Simulation summary

When surface-bound Al(N(CH3)2)2F on RuAl(100) with aluminum termination is calculated with rev-vdW-DF2 (remark: this method missed its lab check on binding energies), the harmonic free energy of adsorption at 10 Pa (200 °C) is -1.80 eV, the harmonic free energy of adsorption at 10 Pa (300 °C) is -1.47 eV and the harmonic free energy of adsorption at 10 Pa (400 °C) is -1.15 eV.
We ran r2SCAN+rVV10//rev-vdW-DF2 on Co(iPr-amd)2 adsorbed on Co/Si-terminated CoSi(100) (iPr-amd: N,N'-diisopropylacetamidinate) (remark: the same calculation in rev-vdW-DF2 missed its lab check on binding energies; the energy of spin polarization is rev-vdW-DF2's; close to its periodic image, so may depend on the cell's size; may be bound too weakly, as this method favours another spin; the slab's lower magnetic state isn't used) and found that its harmonic free energy of adsorption at 10 Pa (200 °C) is -2.11 eV, its harmonic free energy of adsorption at 10 Pa (300 °C) is -1.73 eV and its harmonic free energy of adsorption at 10 Pa (400 °C) is -1.35 eV.
When SiClI3 adsorbed on Si-terminated TaSi2(10-12) is calculated with rev-vdW-DF2 (remark: this method missed its lab check on binding energies), the harmonic free energy of adsorption at 10 Pa (200 °C) is 0.62 eV, the harmonic free energy of adsorption at 10 Pa (300 °C) is 0.89 eV and the harmonic free energy of adsorption at 10 Pa (400 °C) is 1.15 eV.
When MoO2I2 on the Si-terminated (110) surface of Mo5Si3 is calculated with optB88-vdW//rev-vdW-DF2 (remark: the same calculation in rev-vdW-DF2 missed its lab check on binding energies), the harmonic free energy of adsorption at 10 Pa (200 °C) is -1.88 eV, the harmonic free energy of adsorption at 10 Pa (300 °C) is -1.59 eV and the harmonic free energy of adsorption at 10 Pa (400 °C) is -1.29 eV.
When the MoOI/Mo(111) adsorption system is calculated with rev-vdW-DF2 (remark: this method missed its lab check on binding energies), the harmonic free energy of adsorption at 10 Pa (200 °C) is -5.88 eV, the harmonic free energy of adsorption at 10 Pa (300 °C) is -5.58 eV and the harmonic free energy of adsorption at 10 Pa (400 °C) is -5.29 eV.
When cyclo[CH(SiH3)CHCHCHCH] on the Ni termination of δ-Ni2Si(100) (cell axes b < a < c) is calculated with optB88-vdW//rev-vdW-DF2 (remark: the same calculation in rev-vdW-DF2 missed its lab check on binding energies), the harmonic free energy of adsorption at 10 Pa (200 °C) is -1.38 eV, the harmonic free energy of adsorption at 10 Pa (300 °C) is -1.07 eV and the harmonic free energy of adsorption at 10 Pa (400 °C) is -0.76 eV.
When AlH(CH3)Cl on the Al-terminated (110) surface of Al3Ti is calculated with rev-vdW-DF2 (remark: this method missed its lab check on binding energies; some starts fell apart, so it may be short-lived), the harmonic free energy of adsorption at 10 Pa (200 °C) is -0.45 eV, the harmonic free energy of adsorption at 10 Pa (300 °C) is -0.18 eV and the harmonic free energy of adsorption at 10 Pa (400 °C) is 0.08 eV.
When MoF4 adsorbed on the Si-terminated (10-11) surface of hexagonal MoSi2 is calculated with r2SCAN+rVV10//rev-vdW-DF2 (remark: the same calculation in rev-vdW-DF2 missed its lab check on binding energies; the surface itself rearranges), the harmonic free energy of adsorption at 10 Pa (200 °C) is -1.26 eV, the harmonic free energy of adsorption at 10 Pa (300 °C) is -0.94 eV and the harmonic free energy of adsorption at 10 Pa (400 °C) is -0.63 eV.